DFT-r2SCAN run on Li4CaSb2 in R-3m, (11-20) surface, 9.3 Å film finished: ionization energy = 4.06 eV